Computed values

r²SCAN gives AgCO₂ (silver oxalate) in P2₁/c, #14 a vibrational Helmholtz energy A_vib at 50 K of 94 meV atom⁻¹, a vibrational Helmholtz energy A_vib at 100 K of 90 meV atom⁻¹, a vibrational Helmholtz energy A_vib at 200 K of 76 meV atom⁻¹, a vibrational Helmholtz energy A_vib at 298 K of 54 meV atom⁻¹, a vibrational Helmholtz energy A_vib at 600 K of -43 meV atom⁻¹ and a vibrational Helmholtz energy A_vib at 1000 K of -223 meV atom⁻¹.
r2SCAN+rVV10 gives Sr₅Te₄Se in I4/mmm, #139 a vibrational Helmholtz energy A_vib at 50 K of 18 meV atom⁻¹, a vibrational Helmholtz energy A_vib at 100 K of 11 meV atom⁻¹, a vibrational Helmholtz energy A_vib at 200 K of -18 meV atom⁻¹, a vibrational Helmholtz energy A_vib at 298 K of -59 meV atom⁻¹, a vibrational Helmholtz energy A_vib at 600 K of -229 meV atom⁻¹ and a vibrational Helmholtz energy A_vib at 1000 K of -514 meV atom⁻¹.
r2SCAN+U predicts that Fe₁₁O₁₂ in P1̄, #2 has a vibrational Helmholtz energy A_vib at 50 K of 56 meV atom⁻¹, a vibrational Helmholtz energy A_vib at 100 K of 54 meV atom⁻¹, a vibrational Helmholtz energy A_vib at 200 K of 45 meV atom⁻¹, a vibrational Helmholtz energy A_vib at 298 K of 28 meV atom⁻¹, a vibrational Helmholtz energy A_vib at 600 K of -64 meV atom⁻¹ and a vibrational Helmholtz energy A_vib at 1000 K of -243 meV atom⁻¹.
r2SCAN+U gives SrMoF6 in P-1 a vibrational Helmholtz energy A_vib at 50 K of 49 meV atom⁻¹, a vibrational Helmholtz energy A_vib at 100 K of 46 meV atom⁻¹, a vibrational Helmholtz energy A_vib at 200 K of 32 meV atom⁻¹, a vibrational Helmholtz energy A_vib at 298 K of 8 meV atom⁻¹, a vibrational Helmholtz energy A_vib at 600 K of -104 meV atom⁻¹ and a vibrational Helmholtz energy A_vib at 1000 K of -309 meV atom⁻¹.
r²SCAN gives CaHfN2 in R-3m a vibrational Helmholtz energy A_vib at 50 K of 62 meV atom⁻¹, a vibrational Helmholtz energy A_vib at 100 K of 60 meV atom⁻¹, a vibrational Helmholtz energy A_vib at 200 K of 51 meV atom⁻¹, a vibrational Helmholtz energy A_vib at 298 K of 35 meV atom⁻¹, a vibrational Helmholtz energy A_vib at 600 K of -54 meV atom⁻¹ and a vibrational Helmholtz energy A_vib at 1000 K of -227 meV atom⁻¹.
r²SCAN gives Ba₂ZnN₂ in I4/mmm, #139 a vibrational Helmholtz energy A_vib at 50 K of 38 meV atom⁻¹, a vibrational Helmholtz energy A_vib at 100 K of 34 meV atom⁻¹, a vibrational Helmholtz energy A_vib at 200 K of 13 meV atom⁻¹, a vibrational Helmholtz energy A_vib at 298 K of -18 meV atom⁻¹, a vibrational Helmholtz energy A_vib at 600 K of -153 meV atom⁻¹ and a vibrational Helmholtz energy A_vib at 1000 K of -390 meV atom⁻¹.
r2SCAN+rVV10 gives VO(S₂O₇)(SO₄) in P1̄, #2 a vibrational Helmholtz energy A_vib at 50 K of 93 meV atom⁻¹, a vibrational Helmholtz energy A_vib at 100 K of 91 meV atom⁻¹, a vibrational Helmholtz energy A_vib at 200 K of 82 meV atom⁻¹, a vibrational Helmholtz energy A_vib at 298 K of 67 meV atom⁻¹, a vibrational Helmholtz energy A_vib at 600 K of -12 meV atom⁻¹ and a vibrational Helmholtz energy A_vib at 1000 K of -166 meV atom⁻¹.
r2SCAN+U gives CoSbAsO₆ in P3̄1c, #163 a vibrational Helmholtz energy A_vib at 50 K of 77 meV atom⁻¹, a vibrational Helmholtz energy A_vib at 100 K of 76 meV atom⁻¹, a vibrational Helmholtz energy A_vib at 200 K of 70 meV atom⁻¹, a vibrational Helmholtz energy A_vib at 298 K of 56 meV atom⁻¹, a vibrational Helmholtz energy A_vib at 600 K of -18 meV atom⁻¹ and a vibrational Helmholtz energy A_vib at 1000 K of -170 meV atom⁻¹.